According to r2SCAN+rVV10, a top Sc atom (originally bonded to 5 F) carrying 3 NH2 (the surface has 3 F fewer) on (100) ScF₃ at the fivefold site (1.62 nm² surface cell) (remark: a state may be metastable; includes a rearrangement of the surface) has an atomic charge of Sc from Bader analysis of 2.17 e, a Σq_Bader over the ligands of -1.84 e, a Δz(Sc), outward positive of -0.01 Å, a length of the shortest bond between Sc and a surface atom of 2.04 Å and a number of bonds still linking the Sc atom to the surface of 3.

At the r²SCAN level, a scandium-for-magnesium substitution (ScMg) in MgZn₇Se₈ (F-43m) (ordered alloy) shows a scandium Bader net charge at a total defect charge of +1 of 1.79 e.